Q: What does r2SCAN+rVV10 give for OH-covered am-InGaZnO$_4$ in a rearranged geometry, with 5.2 × 10¹⁴ OH/cm² replaced by F (in-plane supercell area: 1.16 nm2) (remark: from a provisional projection; one patch of a glass that a learned potential made)?
A: The mean F-In ICOHP (added F bonded to 1 Ga and 1 In) is -3.19 eV, the mean F-In bond order ICOBI (added F bonded to 1 Ga and 1 In) is 0.32, the mean F-Ga ICOHP (added F bonded to 1 Ga and 1 In) is -4.87 eV and the mean F-Ga bond order ICOBI (added F bonded to 1 Ga and 1 In) is 0.44.

Q: What does r2SCAN+rVV10 give for HF-adsorbed bixbyite In$_2$O$_3$(111) (6.8 HF/nm², initially bare) (in-plane supercell area: 1.78 nm2) (remark: a rebuilt layer, which a real surface needn't reach; from a provisional projection)?
A: The mean F-In ICOHP (added F bonded to 2 In) is -2.95 eV and the mean F-In bond order ICOBI (added F bonded to 2 In) is 0.28.